Simulation summary

Q: What does r2SCAN-D4//ωB97X-D3(BJ) give for dissociative ionization of gaseous MoO$_{2}$Cl into MoO$_{2}$ + Cl⁺ + 2 e⁻ by electron impact (remark: not checked against measurements)?
A: The 0 K thermochemical limit for the reaction is 17.66 eV.

Task: estimate the ωB97M-V//ωB97X-D3(BJ) result for the gas-phase dissociative electron attachment e⁻ + Ru(allyl)Cl(CO) → Ru(allyl)(CO)⁻ + Cl (remark: not checked against measurements; a ground state's spin is unsure).
Answer: 0 K thermochemical limit for the reaction 3.06 eV

Q: What does PBE0-D3(BJ)//ωB97X-D3(BJ) give for the gas-phase ion-pair formation e⁻ + PMe2(OSiMe3) → PMe(OSiMe3)⁺ + CH3⁻ + e⁻ (remark: not checked against measurements)?
A: The 0 K thermochemical limit for the reaction is 9.93 eV.

Task: estimate the r2SCAN-D4//ωB97X-D3(BJ) result for the process e⁻ + InH$_{2}$(PH$_{3}$) → InH$_{2}$⁻ + PH$_{3}$ (DEA, gas phase) (remark: not checked against measurements).
Answer: 0 K thermochemical limit for the reaction -0.91 eV